crystal, symmetry, case, functional, remark, result
Hf₂Zr₄CoSn₂, Amm2, -, MACE-MPA-0 (machine-learned potential), -, Voigt–Reuss–Hill shear modulus 46.17 GPa; Young's modulus (Voigt–Reuss–Hill average) 121.5 GPa; Poisson's ratio (Voigt–Reuss–Hill average) 0.316; polycrystalline longitudinal elastic wave velocity vl 4.380 km/s; transverse acoustic velocity vT in polycrystalline form 2.271 km/s; θD^el 274.4 K
Hf₃ZrSb₂As₂, P3̄m1, "20% unlike-species pairs, P3̄m1 ordering", HSE, doubtful: it includes the strain energy of another functional's geometry, ΔHf -1.0 eV/atom
Ti₂TaNbCo₁₂, P4/mmm, -, HSE, -, calculated bandgap energy 0.0 eV
Li₃MgCr₂Pd₁₈, I4mm, -, GGA-PBEsol, not the ground state, calculated bandgap energy 0.0 eV
W3Ti2Si2C7, R3m, -, PET-OMAD-S (machine-learned potential), -, mean atomic volume 12 A^3/atom
C10H10Br2N2Pd, C2/m, -3% biaxial strain in the (100) plane, rVV10, -, calculated minimum vertical band gap 1.902 eV
K₂CaTiSe₄, P1, -, r²SCAN, -, ΔHf -1.6 eV/atom
CdAlNO, Pmc2₁, at the lattice parameters of ZnAlNO, LDA, -, calculated minimum vertical band gap 2.103 eV
SrLiBi, P6̄m2, -, PET-MAD-S 1.6 (machine-learned potential), -, elastic constant C44 13.57 GPa; Poisson's ratio (Voigt–Reuss–Hill average) 0.218; polycrystalline longitudinal elastic wave velocity vl 3.157 km/s; transverse acoustic velocity vT in polycrystalline form 1.895 km/s; θD^el 200.2 K
InGa₂AlSb₄, P4̄2m, -, HSE, -, lattice parameter a 6.242 Å; c 6.254 Å; density 5.235 g/cc; avg. NN distance rNN 2.691 Å
RbGaTe2, Ama2, -, HSE, -, calculated minimum vertical band gap 2.142 eV; direction-averaged hole mass mh (harmonic mean) 0.767 mₑ
InGa2Al2P5, Imm2, -, HSE, -, calculated bandgap energy 2.2 eV
Y₂MnS₄, Fd3̄m, -, HSE, -, net magnetic moment μ 0.7 μB/atom
K₄Au₂PBi, Amm2, uniaxial strain ε = +1% along [100], HSE, -, me* 0.38 mₑ
CaPbAl₂O₅, Cm, -, PBEsol+D3, doubtful: it includes the strain energy of another functional's geometry, ΔHf -2.7 eV/atom
InSiTe3, P-31m, +1.5% shear strain between [11-20] and [1-100], r²SCAN+D3(BJ), -, median energy of optical excitations 3.610 eV; E_strain 0.614 meV atom⁻¹; τ_shear 0.420 GPa
C6H22Br4N2Sn, P-1, at 1 GPa, rVV10, without LO-TO splitting, maximum zone-center phonon frequency (no LO-TO splitting) 3105 1/cm
BeCd₃S₂Se₂, R3m, -, HSE, -, mean atomic volume 24 A^3/atom
SnPb₂STe₂, P3̄m1, -, HSE, -, calculated minimum vertical band gap 0.704 eV
Li₈SnSiO₈, Amm2, -, r²SCAN, -, me* 0.69 mₑ
Y₂Hf₃ZrRh₆, I4mm, -, r²SCAN, -, density 10.73 g/cc; avg. NN distance rNN 2.800 Å; lattice parameter a 4.597 Å; c 20.82 Å; average distance from the Zr site to its 8 nearest neighbors 2.789 Å
La₂NiFeSi₄, Amm2, -, r²SCAN, -, density 5.722 g/cc; avg. NN distance rNN 2.547 Å; lattice parameter a 4.084 Å; unit-cell parameter b 4.232 Å; c 16.95 Å; average distance from the Ni site to its 4 nearest neighbors 2.337 Å
PtPd₂Cu₉, I4/mmm, "56% unlike-species pairs, I4/mmm ordering", N12, -, calculated bandgap energy 0.0 eV
BaTiS₄, C2/c, -, GLLB-SC, -, calculated minimum vertical band gap 2.588 eV